bare W(110) facet, reaction CCTBA → CO* + C11H10Co2O5* (dissociative adsorption), cell cross-section 1.13 nm² parallel to the surface; rev-vdW-DF2//r²SCAN+rVV10 (remark: not checked against measurements; a bond of the adsorbed molecule has already changed); adsorption energy before reaction (negative if bound) -7.70 eV
Mg-Ti co-doped wurtzite GaN with 16.7% Mg and 16.7% Ti on the cation sites, (0001) monodomain film, in-plane biaxial strain +2%, a single quasi-random Ga32Mg8Ti8N48 configuration; DFT (r2SCAN) (remark: not checked against measurements); piezoelectric constant e33 1.54 C/m²; piezoelectric constant e31 -0.23 C/m²; piezoelectric constant e15 -0.10 C/m²; piezoelectric constant e31,f of a clamped film -0.86 C/m²
wurtzite AlN, pair made of interstitial N and Zr at the Al position, global-minimum configuration found for each charge state; hybrid DFT (HSE06) (remark: not checked against measurements); change in formation energy at a hydrostatic volume change of -1.5% (charge 0) 350 meV; change in formation energy at a hydrostatic volume change of +1.5% (charge 0) -338 meV; change in formation energy at -2% biaxial strain in the (001) plane (charge 0) 1074 meV; change in formation energy at +2% biaxial strain in the (001) plane (charge 0) -1001 meV; change in formation energy at -1% strain under uniaxial stress along [100] in the most favourable orientation (charge 0) 179 meV; change in formation energy at +1% strain under uniaxial stress along [100] in the most favourable orientation (charge 0) -189 meV
TaN (No. 187), Na dissolved, element-rich limits at μ_i = μ_i(pure element) or where a vacancy formation energy reaches zero, other compounds neglected; optB86b-vdW on r²SCAN geometries (remark: not checked against measurements; a structure wasn't relaxed in its final electronic state); equilibrium activation energy of diffusion as an interstitial, from its most stable site (Ta-rich) 9.92 eV; equilibrium activation energy of diffusion as an interstitial, from its most stable site (N-rich) 12.58 eV
the gas-phase abstraction Ir(Me-amd)(CO)2 + H → Ir(CH3NC(CH2)NCH3)(CO)2 + H2, Me-amd: N,N'-dimethylacetamidinate; transition-state theory with Eckart tunneling on PW6B95-D3(BJ)//ωB97X-D3(BJ) (remark: not checked against measurements; the pair may be trapped as a complex); log10 of the rate constant in cm³ molecule⁻¹ s⁻¹ (100 °C, high-pressure limit) -14.1; log10 of the rate constant in cm³ molecule⁻¹ s⁻¹ (200 °C, high-pressure limit) -13.5; log10 of the rate constant in cm³ molecule⁻¹ s⁻¹ (300 °C, high-pressure limit) -13.1; log10 of the rate constant in cm³ molecule⁻¹ s⁻¹ (400 °C, high-pressure limit) -12.7
layered Y-doped Pca2₁ HfO2, Y on 6.25% of cation sites filling adjacent cation planes ⊥ b in turn, with compensating vacancies on 1.56% of O sites, Hf30Y2O63 supercell, zero stress; hybrid DFT (HSE06) (remark: not checked against measurements); calculated band gap (counting any defect levels) 5.09 eV
oxygen vacancy in 3:2:1 amorphous In-Ga-Zn oxide (In:Ga:Zn cation ratio); HSE06 (relaxed in HSE06) (remark: a learned potential made the glass; not checked against measurements; the RPA puts such levels lower in energy); standard deviation over samples of the transition level (+2/0, between each charge's most stable site) 0.20 eV
C on O's site with added F near the interface of amorphous SiO2 on amorphous InGaZnO4, 1.7 Å into the amorphous InGaZnO4 from interface 1; hybrid DFT (HSE06) (remark: one site in one model; the passivant doesn't stay bonded at the defect; this method missed its lab check); isotropic C-13 hyperfine coupling of the atom with the most spin (charge state +4) 546.1 MHz
TiAl (No. 123), L10 structure, under a constant hydrostatic tension of 2 GPa; RPBE; lattice constant a 4.049 Å; lattice constant c 4.131 Å
amorphous 3:1:1 indium-gallium-zinc oxide, O atom (of a hydroxyl; neighbours In at 2.18 Å (which has 6 O), In at 2.23 Å (5 O), In at 2.32 Å (5 O); H at 0.998 Å; 1.0 Å from the defect) at interstitial H (charge +1; as a hydroxyl; nearest metals In at 2.6 Å, Ga at 2.7 Å, In at 2.7 Å, In at 2.9 Å and In at 3.0 Å); r²SCAN ΔSCF (remark: a learned potential made the glass; without the cell's charged background, about 0.2 eV higher per unit of positive charge); core-level O 1s binding-energy shift (relative to its element's mean in the defect-free film) 1.70 eV
cyclo[CH(SiH2)CHCHCHCH]* → cyclo[CH(SiH)CHCHCHCH]* + H* on the Si-terminated HfSi(210) surface (b < c < a setting); r²SCAN+rVV10//rev-vdW-DF2 (remark: not checked against measurements); reaction energy (each species adsorbed separately) -0.02 eV
the transition state for diffusion of F into the Cu(110) surface, 1.8 F atoms/nm², between its most stable site on the surface and that 2.15 to 4.3 Å deep; rev-vdW-DF2 (remark: a whole plane shifted sideways, so it may depend on the slab's size; the saddle leads to a state with a displaced host atom); vibrational frequency of F in the fixed host (lower of two modes across the path) 162 cm⁻¹; vibrational frequency of F in the fixed host (higher of two modes across the path) 235 cm⁻¹
polar o-ZrO2 co-doped on the cation sublattice with Sr (3.12%) and Nb (6.25%), stress-free, Zr29Nb2SrO64 SQS supercell, one configuration; hybrid DFT (HSE06) (remark: not checked against measurements); mean optical permittivity 4.72
one Ca atom on suspended single-layer 1T-HfSe2 with a closest-spaced pair of V_Se, one per face, adatom at its adsorption site, supercell with 46 sheet atoms; r²SCAN+rVV10 (remark: the spin state depends on the k-mesh); highest filled level relative to the vacuum (on the atom's side) -4.13 eV; lowest empty level relative to the vacuum (on the atom's side) -4.01 eV
gaseous FeCp2, name: bis(cyclopentadienyl)iron; binary-encounter-Bethe (BEB) theory on G0W0 levels//ωB97X-D3(BJ) (remark: not checked against measurements); electron-impact ionization rate coefficient (Maxwellian electrons, kT = 2 eV) 1.6e-15 m³/s; electron-impact ionization rate coefficient (Maxwellian electrons, kT = 3 eV) 9.4e-15 m³/s; electron-impact ionization rate coefficient (Maxwellian electrons, kT = 5 eV) 4.8e-14 m³/s; electron-impact ionization rate coefficient (Maxwellian electrons, kT = 10 eV) 2.2e-13 m³/s
interstitial O near the interface of amorphous ZrO2 on amorphous Al2O3, 4.4 Å into the amorphous ZrO2 from interface 2, bonded to 2 O + 1 Zr at charge +2, bonded to 3 Zr at charge -2; DFT (r2SCAN) (remark: one site in one model; a metastable level in HSE06; the glass itself may hold the carrier; includes a wider rearrangement of the stack; the defect moves or rebonds away from this site; its depth differs with its charge; the same calculation in HSE06 missed its lab check); transition level above valence band of amorphous ZrO2 (-1/-2) 0.97 eV
fluorine-passivated β-Ga2O3(010) with 11.6 fluorine atoms per nm², ligand transfer F* + CH3OH → OCH3* + HF, which hands OCH3 to a top Ga atom (originally bonded to 3 F and 2 O), simulation cell with a 1.37 nm² cross-section parallel to the surface; RPBE//r²SCAN+rVV10 (remark: not checked against measurements; the surface is metastable, as it has a lower form); adsorption energy before reaction (negative if bound) -0.93 eV; reaction energy (from the separated reactants to the separated products) 0.05 eV; reaction energy (from the separated reactants to the adsorbed products, before desorption) -0.54 eV; desorption energy of the gaseous product 0.59 eV
Ru diffusion along the coincidence interface of Rh(111) with β-Si3N4(0001), matched at 25:3 surface cells, rotated by 30°, Si3N4 strained by 2% and 2%; RPBE (remark: the same calculation in r2SCAN missed its lab check; an idealized interface); activation energy including any defect formation (along [-101]) 2.89 eV; activation energy including any defect formation (along [1-21]) 2.89 eV
amorphous GaZnO_x (Ga/Zn = 1/2), O atom (bonded to 1 Ga and 3 Zn; to 4 Zn without the defect; 3.75 Å from the defect) at interstitial H (charge +1; as a hydroxyl; nearest metals Zn at 2.3 Å, Zn at 2.4 Å, Ga at 2.6 Å, Zn at 2.7 Å and Zn at 3.1 Å); LAK on r²SCAN geometries (remark: such values missed their lab check; a learned potential made the glass; includes a lasting rearrangement of the glass); quadrupole coupling C_Q of ¹⁷O -2.12 MHz
gaseous Si(OMe)3(acac), name: (acetylacetonato)trimethoxysilane; r²SCAN-D4//ωB97X-D3(BJ) (remark: not checked against measurements); vertical ionization energy 8.27 eV; adiabatic ionization energy 7.79 eV; vertical electron affinity 0.29 eV; adiabatic electron affinity 0.93 eV; anion vertical detachment energy 1.30 eV
Sn on Ga's site with added H near the interface of amorphous Al2O3 on β-Ga2O3(-201), at a depth of 7.0 Å inside the β-Ga2O3, measured from interface 1; HISS (remark: one site in one model; shallow levels aren't counted; its depth differs with its charge); stable charge across the gap of β-Ga2O3 2 e
wurtzite GaN (No. 186), Re at the Ga position, charge +3, spin 1/2, about Cs symmetry, nucleus: Ga with 4 N at 1.92 to 2.08 Å, 3.28 Å from the atom with the most spin, mean of 2 alike; hybrid DFT (HSE06) (remark: the isotropic part lacks core polarization); principal ⁶⁹Ga hyperfine value (smallest in size) 32.3 MHz; principal ⁶⁹Ga hyperfine value (middle in size) 32.9 MHz; principal ⁶⁹Ga hyperfine value (largest in size) 50.1 MHz
ordered Hf0.5Zr0.5O2 (No. 65), Ce at the Hf position; hybrid DFT (HSE06) (remark: not checked against measurements); zero phonon line (hole capture at charge -1) 3.35 eV; relaxation energy (hole capture at charge -1) 1.14 eV; mean phonon energy (hole capture at charge -1) 79 meV; lower bound on the Huang Rhys factor (hole capture at charge -1) 14.4; classical barrier to nonradiative capture (hole capture at charge -1) 1.08 eV; emission peak if radiative (hole capture at charge -1) 2.21 eV
decomposition of surface-bound CHCCH(O)CHCCH to surface-bound CHCCHCH(O)CC and hydrogen adatom on Rh(100); rev-vdW-DF2 (remark: this method missed its lab check); activation barrier from the adsorbed reactant 0.91 eV